{"formula": "RuTeS", "sg": "#198", "xc": "r2SCAN+rVV10", "E_f [eV per atom]": -0.51}
{"formula": "PtBa", "sg": "#225", "xc": "hybrid DFT (HSE06)", "static εr": 27.7}